Calculated properties

interstitial hydrogen in amorphous indium gallium magnesium oxide (In:Ga:Mg = 1:1:1) (mean over samples, Fermi level at the conduction band minimum, against ½H2) was studied in HSE06 (relaxed in HSE06) (remark: a learned potential made the glass; the activation energy is too high, to judge by measurements on In-Ga-Zn oxides), where its E_form,min + E_mig (long-range), charge +1 equals 0.75 eV.